Calculated properties

Crystal & Space group & System & Functional & Remark & Volume [Å³ per atom] \\
\hline
Pt10FeNi & P2/m & - & r²SCAN & not the ground state & 15.1 \\
ZrTeFI & R3m, rhombohedral & - & r2SCAN+rVV10+SOC & - & 25.2 \\
Co₆NiTa₂V₂ & P3m1, trigonal & biaxial ε∥ = -4.5%, (0001) plane & r2SCAN+rVV10 & - & 11.5 \\
NbTe & P6₃/mmc, hexagonal & - & GGA-PBEsol & - & 20.9 \\
TaNiB & Cmcm, orthorhombic & under an applied pressure of 8 GPa & BEEF-vdW & - & 10.9 \\
CoNiV₂Sb₄ & P-3m1, trigonal & biaxial ε∥ = -0.75%, (0001) plane & r²SCAN & - & 18.1 \\
C₁₁H₂₄Cl₆Ga₂Te₂ & P-1, triclinic & under an applied pressure of 1 GPa & r2SCAN+D3(BJ) & - & 11.9 \\
Mg2ZrTiPt4Bi4 & I-4 & - & SevenNet-l3i5 (machine-learned potential) & - & 22.9 \\